Benchmark for RbInAs2O7 (P-1)

Density: calculated: DFT-r2SCAN 4.42 g/cm³ | lab: 4.47 g/cm³ (triclinic, single crystal, calculated from unit cell, X-ray)